SnPt4Sr2Si3 (P-4m2) by r²SCAN => average Bader charge of Sr 1.42 e, average Bader charge of Pt -1.36 e, average Bader charge of Sn 0.64 e, average Bader charge of Si 0.66 e
AgCrO2F2 (P21/m) by r²SCAN+U => average Bader charge of Ag 0.98 e, average Bader charge of Cr 2.21 e, average Bader charge of O -0.88 e, average Bader charge of F -0.71 e
MgGeBr4 (C2/m) by r²SCAN+rVV10 => average Bader charge of Mg 1.71 e, average Bader charge of Ge 1.00 e, average Bader charge of Br -0.68 e
Zn2NiCa3 (Pnma) by r²SCAN => average Bader charge of Ca 1.29 e, average Bader charge of Ni -1.24 e, average Bader charge of Zn -1.31 e
Ag3F (Pmm2) by r²SCAN => average Bader charge of Ag 0.25 e, average Bader charge of F -0.74 e
Al4Mo2Y (I4/mmm) by r²SCAN => average Bader charge of Y 1.54 e, average Bader charge of Mo -0.89 e, average Bader charge of Al 0.06 e
GaIrRuY2 (Imm2) by r²SCAN => average Bader charge of Y 1.64 e, average Bader charge of Ru -1.40 e, average Bader charge of Ir -1.85 e, average Bader charge of Ga -0.04 e
IrHfSc (Pnma) by r²SCAN => average Bader charge of Sc 1.54 e, average Bader charge of Hf 1.39 e, average Bader charge of Ir -2.93 e
C26H18I2N2Pd (P-1) by r²SCAN+rVV10 => average Bader charge of N -1.26 e, average Bader charge of H 0.07 e, average Bader charge of Pd 0.49 e, average Bader charge of C 0.06 e, average Bader charge of I -0.39 e
Nb3Cr8Al (R3m) by r²SCAN => average Bader charge of Nb 0.76 e, average Bader charge of Cr -0.40 e, average Bader charge of Al 0.91 e
NiSc3Ge3 (C2/m) by r²SCAN => average Bader charge of Sc 1.51 e, average Bader charge of Ni -0.65 e, average Bader charge of Ge -1.29 e
C18H18O5 (C2) by r²SCAN+rVV10 => average Bader charge of C 0.26 e, average Bader charge of H 0.06 e, average Bader charge of O -1.17 e
PtPdNb6 (Pm-3) by r²SCAN => average Bader charge of Nb 0.62 e, average Bader charge of Pd -1.59 e, average Bader charge of Pt -2.10 e
InZnIrRh (F-43m) by r²SCAN => average Bader charge of Rh -0.47 e, average Bader charge of Ir -0.92 e, average Bader charge of Zn 0.55 e, average Bader charge of In 0.84 e
MgSb2Te4 (C2/m) by r²SCAN+rVV10 => average Bader charge of Mg 1.61 e, average Bader charge of Sb 0.67 e, average Bader charge of Te -0.74 e
PoAt2Br6 (C2/c) by r²SCAN+rVV10 => average Bader charge of Po 1.61 e, average Bader charge of At 0.34 e, average Bader charge of Br -0.38 e
FeAg7F12 (R-3) by r²SCAN+U => average Bader charge of Ag 0.94 e, average Bader charge of Fe 2.13 e, average Bader charge of F -0.72 e
C6H8B2O4 (P-1) by r²SCAN+rVV10 => average Bader charge of C -0.26 e, average Bader charge of H 0.34 e, average Bader charge of B 2.30 e, average Bader charge of O -1.45 e
Al2GaAg (R-3m) by r²SCAN => average Bader charge of Ag -0.84 e, average Bader charge of Ga -0.84 e, average Bader charge of Al 0.84 e
Y3Cu2Ga (P4/mmm) by r²SCAN => average Bader charge of Y 1.51 e, average Bader charge of Cu -1.50 e, average Bader charge of Ga -1.52 e
VFeTe4 (Pmn2_1) by r²SCAN+rVV10 => average Bader charge of Fe 0.44 e, average Bader charge of V 1.12 e, average Bader charge of Te -0.39 e
In2ZnCu5 (P4/mmm) by r²SCAN => average Bader charge of Cu -0.15 e, average Bader charge of Zn 0.15 e, average Bader charge of In 0.30 e
Rh5Pt4Zn (Pmmm) by r²SCAN => average Bader charge of Rh 0.08 e, average Bader charge of Pt -0.22 e, average Bader charge of Zn 0.51 e
Sc2AsS (R-3m) by r²SCAN => average Bader charge of Sc 1.66 e, average Bader charge of As -1.77 e, average Bader charge of S -1.55 e
Sc3NpB4O12 (R3) by r²SCAN+U => average Bader charge of Sc 2.18 e, average Bader charge of Np 2.27 e, average Bader charge of B 2.42 e, average Bader charge of O -1.54 e
BiAu2BaSb (P4/nmm) by r²SCAN+rVV10 => average Bader charge of Ba 1.35 e, average Bader charge of Au -0.75 e, average Bader charge of Bi 0.09 e, average Bader charge of Sb 0.06 e
Bi4Ir2O11 (P-1) by r²SCAN => average Bader charge of Bi 1.97 e, average Bader charge of Ir 2.07 e, average Bader charge of O -1.09 e
PtCo6Y12 (Im-3) by r²SCAN => average Bader charge of Y 1.24 e, average Bader charge of Co -1.79 e, average Bader charge of Pt -2.77 e
Ga3RuV12 (Pmmm) by r²SCAN => average Bader charge of V 0.46 e, average Bader charge of Ru -1.99 e, average Bader charge of Ga -1.17 e
NbTaZr (I4mm) by r²SCAN => average Bader charge of Zr 0.88 e, average Bader charge of Ta -0.55 e, average Bader charge of Nb -0.33 e
RbAcW2O8 (C2/m) by r²SCAN => average Bader charge of Rb 0.89 e, average Bader charge of Ac 2.43 e, average Bader charge of W 3.07 e, average Bader charge of O -1.18 e
ordered Cu3Ga0.5Al1.5 (P2_1/m) by r²SCAN => average Bader charge of Cu -0.69 e, average Bader charge of Ga 0.02 e, average Bader charge of Al 1.37 e